Simulation summary

m-Hf0.5Zr0.5O2 (111) slab in vacuum (P21/c, 5 cation layers), ordered in alternate Hf and Zr planes, both in-plane lattice constants strained by -1.5%, zero adsorbate coverage / r2SCAN+rVV10 (remark: not checked against measurements) / average nearest-neighbour bond length in cation plane 1 starting from the higher-vacuum-level face: 2.098 angstrom / average nearest-neighbour bond length in cation plane 2 starting from the higher-vacuum-level face: 2.120 angstrom / average nearest-neighbour bond length in cation plane 3 starting from the higher-vacuum-level face: 2.122 angstrom / average nearest-neighbour bond length in cation plane 4 starting from the higher-vacuum-level face: 2.120 angstrom / average nearest-neighbour bond length in cation plane 5 starting from the higher-vacuum-level face: 2.101 angstrom
m-ZrO2 (110) slab in vacuum (P21/c, 8 cation layers), F substituted for O at 2 F per O, 2 O replaced per 39 Å² on each face / r2SCAN+rVV10 (remark: not checked against measurements) / average bond distance in metal layer 1 counting inward from the surface (mean of top and bottom): 2.059 angstrom / average bond distance in metal layer 2 counting inward from the surface (mean of top and bottom): 2.134 angstrom / average bond distance in metal layer 3 counting inward from the surface (mean of top and bottom): 2.146 angstrom / average bond distance in metal layer 4 counting inward from the surface (mean of top and bottom): 2.145 angstrom
a free-standing (110) film of 5 cation layers cut from polar orthorhombic (Pmn21) HfO2, indexed on a 3.4 × 5.1 × 3.8 Å cell, bare / r2SCAN+rVV10 (remark: not checked against measurements) / average bond distance in metal layer 1 counting inward from the surface (mean of top and bottom): 2.114 angstrom / average bond distance in metal layer 2 counting inward from the surface (mean of top and bottom): 2.126 angstrom / average bond distance in metal layer 3 counting inward from the surface (mean of top and bottom): 2.129 angstrom
(0001) slab in vacuum with 7 cation layers cleaved from bulk wurtzite ZnO (space group P6_3mc), uncovered surfaces / r2SCAN+rVV10 (remark: not checked against measurements) / average nearest-neighbour bond length in cation plane 1 starting from the polarisation's positive face: 1.904 angstrom / average nearest-neighbour bond length in cation plane 2 starting from the polarisation's positive face: 1.950 angstrom / average nearest-neighbour bond length in cation plane 3 starting from the polarisation's positive face: 1.949 angstrom / average nearest-neighbour bond length in cation plane 4 starting from the polarisation's positive face: 1.949 angstrom / average nearest-neighbour bond length in cation plane 5 starting from the polarisation's positive face: 1.949 angstrom / average nearest-neighbour bond length in cation plane 6 starting from the polarisation's positive face: 1.943 angstrom
(0001) slab in vacuum with 6 cation layers cleaved from bulk wurtzite AlN (space group P6_3mc), 2×2 in-plane supercell, A = 33 Å², 2 NH2⁻ added to the positive termination and an equal number of H⁺ to the negative one / r2SCAN+rVV10 (remark: not checked against measurements) / average nearest-neighbour bond length in cation plane 1 starting from the polarisation's positive face: 1.884 angstrom / average nearest-neighbour bond length in cation plane 2 starting from the polarisation's positive face: 1.868 angstrom / average nearest-neighbour bond length in cation plane 3 starting from the polarisation's positive face: 1.867 angstrom / average nearest-neighbour bond length in cation plane 4 starting from the polarisation's positive face: 1.871 angstrom / average nearest-neighbour bond length in cation plane 5 starting from the polarisation's positive face: 1.870 angstrom / average nearest-neighbour bond length in cation plane 6 starting from the polarisation's positive face: 1.859 angstrom
unsupported (100) thin film of β-phase (C2/m) Ga2O3 with a thickness of 6 cation layers, indexed on a 12.2 × 3.0 × 5.8 Å cell, 2×1 cell, with 1 × (3 O replaced by 2 N) on each face per 35 Å² cell / r2SCAN+rVV10 (remark: not checked against measurements) / average bond distance in metal layer 1 counting inward from the surface (mean of top and bottom): 1.886 angstrom / average bond distance in metal layer 2 counting inward from the surface (mean of top and bottom): 1.930 angstrom / average bond distance in metal layer 3 counting inward from the surface (mean of top and bottom): 1.930 angstrom